Calculated properties

Formula; Space group; System; Functional; Remark; Result; measured
Ge2Si; P3m1; -; rev-vdW-DF2; -; calculated energy band gap 0.45 eV; -
cubic SrCl2; -; -; GW (G0W0@PBE); -; calculated energy band gap 7.73 eV; band gap = 7.5 eV
GeSe; -; sheet, biaxial in-plane strain ε = +1%; PBE; -; "mean nearest-neighbour (NN) spacing 2.573 Å; vertical height h between the lowest and highest atoms 1.436 Å; shortest Ge–X distance (X in the first shell) 2.573 Å; largest Ge–ligand distance in the first coordination shell 2.573 Å"; -
WRuO4; P-6m2, no. 187; -; PBE+D3(BJ); -; "mean density of states in a window of roughly ±0.2 eV centred on E_F 0.625 states/eV per atom; degree of spin polarisation around E_F 26.50 %; maximum site-projected spin moment 0.515 μB"; -
zinc blende ZnO; -; -; PBEsol; -; "Voigt–Reuss–Hill shear modulus 39.51 GPa; E_Hill 108.7 GPa; C11 170.9 GPa; C12 132.6 GPa; C44 63.80 GPa"; ZnO (P63mc): shear modulus = 45.6 GPa (polycrystal, 298 K, density 5700 kg/m3, read from graph), Young's modulus = 116 GPa (ceramic, 298 K, 1.8% porosity)
trigonal Te; P3121, no. 152; biaxially strained by +1.5% in the (0001) plane; PBE+D3(BJ); -; "unit-cell edge length a 4.361 Å; unit-cell parameter c 5.886 Å; calculated density 6.556 g/cm³; mean nearest-neighbour (NN) spacing 2.931 Å; shortest Te–X distance (X in the first shell) 2.931 Å; largest Te–ligand distance in the first coordination shell 2.931 Å"; "unstrained Te (hexagonal (trigonal symmetry), P3121): density = 6.24 g/cm³ (298 K); unstrained Te (α (γSe type), P3121): a = 4.457, c = 5.926 Å (298 K)"
SiC; P63/mmc; -; WC; doubtful: it includes the strain energy of another functional's geometry; E_form 0.49 eV/atom; SiC (phase not stated): formation enthalpy = -15 kcal/mol (298 K)
ordered Mg0.25Zn0.75O; P3m1, no. 156; biaxially strained by -3% in the (0001) plane; r2SCAN; -; harmonic mean of the directional hole effective masses 0.920 m0; -